Calculated properties

At the r²SCAN+rVV10 level, an interstitial Mg atom in Ge4 S1 Se3 in #2 (ordered alloy) shows a Q_Bader(Mg), q = +2 of 1.66 e.
At the r²SCAN+rVV10 level, a top Mg atom (originally bonded to 5 F) carrying 1 acnac (the surface has 1 F fewer; acnac = 4-iminopent-2-en-2-olate) on MgF2(110) (1.58 nm² cell) shows an atomic charge of Mg from Bader analysis of 1.79 e, a combined Bader charge of the ligands of -0.84 e, a Δz(Mg), outward positive of 0.16 Å, a minimum Mg-surface bond length of 2.00 Å and a number of bonds anchoring the magnesium atom to the surface that remain of 5.